First-principles data

| crystal | space group | functional | result |
|---|---|---|---|
| BiSc2NpO8 | Cmmm, no. 65 | r2SCAN shifted to the HSE06 gap | refractive index at long wavelengths 3.48; electronic permittivity 12.1; refractive index at 589 nm 1.54; birefringence at long wavelengths 2.889; birefringence at 589 nm 2.864; onset of direct absorption at 1 per μm 1.12 eV |
| Sr4Sb6O19 | I23, no. 197 | r2SCAN shifted to the HSE06 gap | refractive index at long wavelengths 1.82; electronic permittivity 3.31; refractive index at 589 nm 1.85; Abbe number 41; onset of direct absorption at 1 per μm 4.69 eV; calculated onset above band gap 1.26 eV |
| K2PdPtO4 | Amm2, no. 38 | r2SCAN shifted to the HSE06 gap | refractive index at long wavelengths 2.49; electronic permittivity 6.19; birefringence at long wavelengths 1.679; birefringence at 589 nm 0.509; onset of direct absorption at 1 per μm 1.66 eV; calculated onset above band gap 0.07 eV |
| LaErS3 | P2_1/m, no. 11 | r2SCAN shifted to the HSE06 gap | refractive index at long wavelengths 2.56; electronic permittivity 6.55; refractive index at 589 nm 2.75; birefringence at long wavelengths 0.016; birefringence at 589 nm 0.026; onset of direct absorption at 1 per μm 2.41 eV |
| BaLaAgSe3 | Cmcm | r2SCAN+rVV10 shifted to the HSE06 gap | refractive index at long wavelengths 2.54; electronic permittivity 6.45; refractive index at 589 nm 2.74; birefringence at long wavelengths 0.059; birefringence at 589 nm 0.071; onset of direct absorption at 1 per μm 2.80 eV |
| MgCdS2 | R-3m, no. 166 | r2SCAN shifted to the HSE06 gap | refractive index at long wavelengths 2.44; electronic permittivity 5.94; refractive index at 589 nm 2.55; birefringence at long wavelengths 0.027; birefringence at 589 nm 0.033; onset of direct absorption at 1 per μm 3.73 eV |
| Ca12Be17O29 | F-43m, no. 216 | r2SCAN shifted to the HSE06 gap | refractive index at long wavelengths 1.65; electronic permittivity 2.71; refractive index at 589 nm 1.66; Abbe number 60; onset of direct absorption at 1 per μm 5.83 eV; calculated onset above band gap 0.78 eV |
| C7H14ClNO6 | P-1, no. 2 | r2SCAN+rVV10 shifted to the HSE06 gap | refractive index at long wavelengths 1.59; electronic permittivity 2.52; refractive index at 589 nm 1.60; birefringence at long wavelengths 0.097; birefringence at 589 nm 0.103; Abbe number 60 |
| C17H14Cl2N2O2 | P-1 | r2SCAN+rVV10 shifted to the HSE06 gap | refractive index at long wavelengths 2.00; electronic permittivity 3.99; refractive index at 589 nm 2.43; birefringence at long wavelengths 0.720; birefringence at 589 nm 1.571; onset of direct absorption at 1 per μm 2.18 eV |
| NbRhSn | F-43m, no. 216 | r2SCAN shifted to the HSE06 gap | refractive index at long wavelengths 4.43; electronic permittivity 19.6; refractive index at 589 nm 6.33; onset of direct absorption at 1 per μm 1.55 eV; calculated onset above band gap 0.24 eV; onset of direct absorption at 10 per μm 1.90 eV |
| YInTeO6 | P-31c, no. 163 | r2SCAN shifted to the HSE06 gap | refractive index at long wavelengths 1.87; electronic permittivity 3.50; refractive index at 589 nm 1.90; birefringence at long wavelengths 0.049; birefringence at 589 nm 0.050; Abbe number 45 |
| MgSn(PO4)2 | C2/m | r2SCAN shifted to the HSE06 gap | refractive index at long wavelengths 1.68; electronic permittivity 2.81; refractive index at 589 nm 1.69; birefringence at long wavelengths 0.042; birefringence at 589 nm 0.043; Abbe number 66 |
| BaAu2Se2 | I4_1/amd, no. 141 | r2SCAN+rVV10 shifted to the HSE06 gap | refractive index at long wavelengths 2.52; electronic permittivity 6.37; refractive index at 589 nm 2.74; birefringence at long wavelengths 0.127; birefringence at 589 nm 0.215; onset of direct absorption at 1 per μm 2.29 eV |
| KUO3I | P2_1/m, no. 11 | r2SCAN shifted to the HSE06 gap with spin–orbit coupling | refractive index at long wavelengths 2.03; electronic permittivity 4.14; refractive index at 589 nm 2.43; birefringence at long wavelengths 0.216; birefringence at 589 nm 0.719; onset of direct absorption at 1 per μm 2.11 eV |
| CdZn2F6 | C2/m | r2SCAN shifted to the HSE06 gap | refractive index at long wavelengths 1.49; electronic permittivity 2.23; refractive index at 589 nm 1.50; birefringence at long wavelengths 0.011; birefringence at 589 nm 0.011; Abbe number 76 |
| RbLiP2O6 | Fdd2 | r2SCAN shifted to the HSE06 gap | refractive index at long wavelengths 1.53; electronic permittivity 2.34; refractive index at 589 nm 1.54; birefringence at long wavelengths 0.009; birefringence at 589 nm 0.009; Abbe number 83 |